Computed values

formula, symmetry, system, method, remark, result
hexagonal lanthanum(III) oxide, P-3m1, "native oxygen interstitial paired with silicon substituting for lanthanum, charge 0, spin 1/2, about C1 symmetry, nucleus: O with 1 O at 2.20 Å and 5 La at 2.49 to 2.84 Å, with the most spin", HSE06, this charge is never the stable one, site-projected net spin of p character (PAW sphere) 0.467 electrons
gaseous IrO2(OH), -, name: hydroxodioxoiridium, binary-encounter-Bethe (BEB) theory on G0W0 levels//ωB97X-D3(BJ), not checked against measurements, "electron-impact ionization rate constant (Maxwellian EEDF, Te = 2 eV) 1.4e-16 m³/s; electron-impact ionization rate constant (Maxwellian EEDF, Te = 3 eV) 1.4e-15 m³/s; electron-impact ionization rate constant (Maxwellian EEDF, Te = 5 eV) 1e-14 m³/s; electron-impact ionization rate constant (Maxwellian EEDF, Te = 10 eV) 6e-14 m³/s"
"amorphous mixed oxide of indium, gallium and zinc in the atomic proportions 3:2:1", -, "Ga atom (bonded to 4 O; 2.43 Å from the defect) at interstitial H (charge +1; as a hydroxyl; nearest metals Ga at 2.2 Å, Ga at 2.4 Å, Zn at 2.5 Å, In at 3.0 Å and In at 3.0 Å)", r2SCAN, "not checked against measurements; a learned potential made the glass; without the cell's charged background, about 0.2 eV higher per unit of positive charge; with the core hole its sign may differ", initial-state Ga 1s core-level shift (CLS) from the mean Ga binding energy in the defect-free film -0.11 eV; defect-induced initial-state shift in the Ga 1s binding energy of the same atom 0.09 eV
AlTi₂N, P6₃/mmc, "MAX-phase structure, in shear on (10-10) along [-12-10], other stresses relaxed", PBEsol, -, shear component of the Cauchy stress at an imposed shear strain of 21% 21.1 GPa; shear component of the Cauchy stress at an imposed shear strain of 24.5% 22.0 GPa; shear component of the Cauchy stress at an imposed shear strain of 26.2% 21.8 GPa; shear component of the Cauchy stress at an imposed shear strain of 28% 20.6 GPa
amorphous In2O3, -, "O atom (bonded to 4 In; 2.92 Å from the defect) at interstitial H (charge -1; as H on metal; nearest metals In at 1.8 Å, In at 2.0 Å, In at 3.1 Å, In at 3.2 Å and In at 3.2 Å)", r2SCAN, such values missed their lab check; a learned potential made the glass; usually not the lowest form at this charge, ¹⁷O QCC (C_Q) 1.83 MHz; quadrupolar asymmetry 0.46
gallium(III) nitride, -, "manganese substituting for gallium paired with boron substituting for gallium, charge +2, spin 1, about Cs symmetry, nucleus: Ga with 4 N at 1.93 to 2.02 Å, 3.2 Å from the atom with the most spin, mean of 2 alike", PBEsol on HSE06 geometries, -, CQ(⁶⁹Ga) 23.1 MHz; integrated spin magnetization in the atom's Voronoi volume 0.007 electrons
a shorted capacitor of tetragonal (P4mm) PbZr0.5Ti0.5O3 (001) between V(001) electrodes, -, "17 cation planes thick, ending in (Zr,Ti)O2, ordered alloy, bcc V strained to fit the film, abrupt single-domain model", r2SCAN+rVV10, "this method missed its lab check; the electrode is strained by up to 5.3%; carriers spilled into the film in r2SCAN+rVV10, so barriers and fields reflect a pinned band edge, not the interface; includes any change in the interface's bonding", effective screening length λ_eff 0.013 Å
Hf₂Si₂O₅N₂ (amorphous), -, "reaction Si-O + HCl → Si-Cl + H-O of one molecule with one Si-O bond, lowest found in a search over such bonds", r2SCAN on r2SCAN+rVV10 geometries, the same calculation in r2SCAN+rVV10 missed its lab check on reaction energies; a learned potential made the glass; the search is unsure in glasses with a metal; the attacked bond doesn't fully break, ΔEr with respect to the isolated gas molecule and the empty glass host (exothermic if < 0) 0.19 eV
the product complex of the gas-phase protolysis Ru(EtCp)(dmpd) + HI → Ru(dmpd)I + EtCpH, -, "singlet; EtCpH: 1-ethylcyclopentadiene, dmpd: 2,4-dimethylpentadienyl", PW6B95-D3(BJ)//ωB97X-D3(BJ), not checked against measurements, "H_rel (298 K, separated reactants as zero) -20.3 kJ mol⁻¹"
NiCp2 adsorbed on Al-terminated Ni2Al3(10-11), -, -, detailed balance with unit sticking on rev-vdW-DF2, this method missed its lab check on binding energies, log10 of the thermal desorption rate constant k_des in s⁻¹ at 200 °C -1.6; log10 of the thermal desorption rate constant k_des in s⁻¹ at 300 °C 1.8; log10 of the thermal desorption rate constant k_des in s⁻¹ at 400 °C 4.2
Cu(acac)2 adsorbed on Al-terminated θ-CuAl2(001) precovered with 5.5 C2H5 per nm², -, "1.83 nm² cell, acac: acetylacetonate", r2SCAN+rVV10//rev-vdW-DF2, "the same calculation in rev-vdW-DF2 missed its lab check on clean surfaces; the surface itself rearranges; the layer rearranges into a higher form than its reference, and a lower one may exist; an adsorbed state may be short-lived; it may split as it lands", E_ads (negative if bound) -1.21 eV
4H-carborundum, P6₃mc, "silicon monovacancy paired with magnesium substituting for silicon, on the quasi-cubic site of Si and the quasi-cubic site of Si, net spin 1 μB at charge -1 and 2 μB at charge -2, in a metastable form at charge -2", DD-r2SCAN, the same atoms are lower as another defect; may be a broken-symmetry spin state; the spin is unsure; the pair isn't bound at some charges; one vibration describes it poorly; such values missed their lab check, mean number of phonons emitted (Huang–Rhys factor) on relaxing in charge state -1 from the charge -2 geometry 7.2; effective vibrational energy ħΩ of the charge -1 state along the -1/-2 configuration coordinate 64 meV; mean number of phonons emitted (Huang–Rhys factor) on relaxing in charge state -2 from the charge -1 geometry 15; effective vibrational energy ħΩ of the charge -2 state along the -1/-2 configuration coordinate 43 meV; PL band width W(0 K) for electron capture by the -1 state 0.27 eV; full width at half maximum of the emission band at 0 K for hole capture at charge -2 0.26 eV